- reaction Al(CH3CH(CH2)CH3)(N(CH3)2)* → Al(N(CH3)2)* + CH3CH(CH2)CH3* on Al/Sc-terminated Al3Sc(111): rev-vdW-DF2 (remark: the barrier may be too low, as DFT didn't follow the whole path) Al-C distance in the transition state (breaking bond) 2.81 Å, magnitude of the transition state's imaginary frequency (rigid slab) 87 cm-1, net Bader charge on the adsorbate in the transition state -1.06 e, zero-point correction to the forward barrier -0.03 eV
- the reaction Al(CH3)* → Al* + CH3* on Ru(10-11): rev-vdW-DF2 Al-C distance in the transition state (breaking bond) 2.57 Å, magnitude of the transition state's imaginary frequency (rigid slab) 174 cm-1, net Bader charge on the adsorbate in the transition state 0.99 e, zero-point correction to the forward barrier -0.03 eV
- reaction Al(CH3CH(CH2)CH3)2(hfac)* → Al(CH3CH(CH2)CH3)(hfac)* + CH3CH(CH2)CH3* on Al-terminated θ-CuAl2(001), hfac: hexafluoroacetylacetonate: rev-vdW-DF2 (remark: further bonds break past the saddle) Al-C distance in the transition state (breaking bond) 2.71 Å, magnitude of the transition state's imaginary frequency (rigid slab) 99 cm-1, net Bader charge on the adsorbate in the transition state -1.75 e, zero-point correction to the forward barrier -0.01 eV
- Al(CH₃)₃F* → Al(CH₃)₂F* + CH₃* on Al-terminated RuAl(100): rev-vdW-DF2 (remark: the saddle has no imaginary mode on a rigid slab) Al-C distance in the transition state (breaking bond) 2.57 Å, net Bader charge on the adsorbate in the transition state -1.15 e, zero-point correction to the forward barrier 0.01 eV
- AlH(CH₃)₂I* → AlH(CH₃)I* + CH₃* on Al-terminated Al₃Ta(110): rev-vdW-DF2 Al-C distance in the transition state (breaking bond) 2.62 Å, magnitude of the transition state's imaginary frequency (rigid slab) 113 cm-1, net Bader charge on the adsorbate in the transition state -1.53 e, zero-point correction to the forward barrier 0.00 eV
- scission of the bond between Al and CH₃CH(CH₂)CH₃ in Al(CH₃CH(CH₂)CH₃)2(acac)* giving Al(CH₃CH(CH₂)CH₃)(acac)* + CH₃CH(CH₂)CH₃* on the Al/Co-terminated CoAl(110) slab, acac: acetylacetonate: rev-vdW-DF2 (remark: the program warned about an electronic state; an earlier saddle may be higher) Al-C distance in the transition state (breaking bond) 2.98 Å, magnitude of the transition state's imaginary frequency (rigid slab) 53 cm-1, net Bader charge on the adsorbate in the transition state -1.39 e, zero-point correction to the forward barrier -0.04 eV
- reaction Al(N(CH3)2)(Cp)* → Al(N(CH3)2)* + (Cp)* on Al-terminated Al3Ti(110): rev-vdW-DF2 (remark: the saddle has no imaginary mode on a rigid slab) Al-C distance in the transition state (breaking bond) 4.17 Å, net Bader charge on the adsorbate in the transition state -1.18 e, zero-point correction to the forward barrier -0.05 eV
- reaction Al(C2H5)(EtCp)* → Al(C2H5)* + (EtCp)* on Al/Ni-terminated NiAl(110): rev-vdW-DF2 Al-C distance in the transition state (breaking bond) 3.29 Å, magnitude of the transition state's imaginary frequency (rigid slab) 57 cm-1, net Bader charge on the adsorbate in the transition state 0.36 e, zero-point correction to the forward barrier -0.02 eV
- surface reaction Al(CH₂CHCH₂)I₂_ads → AlI₂_ads + CH₂CHCH₂_ads at the Al/Rh-terminated (110) surface of RhAl: rev-vdW-DF2 Al-C distance in the transition state (breaking bond) 3.48 Å, magnitude of the transition state's imaginary frequency (rigid slab) 58 cm-1, net Bader charge on the adsorbate in the transition state 0.32 e, zero-point correction to the forward barrier -0.01 eV
- fragmentation of surface-bound Al(CH₃)₃ into surface-bound Al(CH₃)₂ and CH₃ on the (111) face of rhodium initially covered by 7.0 CH₃/nm², periodic surface cell of 1.01 square nanometres: rev-vdW-DF2 (remark: the saddle has no imaginary mode on a rigid slab; the saddle is mainly another motion than the bond's breaking) Al-C distance in the transition state (breaking bond) 3.24 Å, net Bader charge on the adsorbate in the transition state 0.74 e, zero-point correction to the forward barrier 0.05 eV
- decomposition of adsorbed Al(Me-amd)(C₂H₅)₂ to surface-bound Al(Me-amd)(C₂H₅) and C₂H₅ fragments over Al/Ir-terminated IrAl(110), Me-amd: N,N'-dimethylacetamidinate: rev-vdW-DF2 Al-C distance in the transition state (breaking bond) 2.67 Å, magnitude of the transition state's imaginary frequency (rigid slab) 47 cm-1, net Bader charge on the adsorbate in the transition state 0.29 e, zero-point correction to the forward barrier -0.02 eV
- the reaction Al(CH3CH(CH2)CH3)2(Cp)* → Al(CH3CH(CH2)CH3)(Cp)* + CH3CH(CH2)CH3* on Al-terminated γ-TiAl(110): rev-vdW-DF2 (remark: the saddle has no imaginary mode on a rigid slab) Al-C distance in the transition state (breaking bond) 2.39 Å, net Bader charge on the adsorbate in the transition state -0.97 e, zero-point correction to the forward barrier -0.02 eV
- decomposition of adsorbed Al(CH₃)Br₂ to adsorbed AlBr₂ and adsorbed CH₃ on the Mo(111) surface: rev-vdW-DF2 Al-C distance in the transition state (breaking bond) 2.66 Å, magnitude of the transition state's imaginary frequency (rigid slab) 56 cm-1, net Bader charge on the adsorbate in the transition state -0.61 e, zero-point correction to the forward barrier -0.04 eV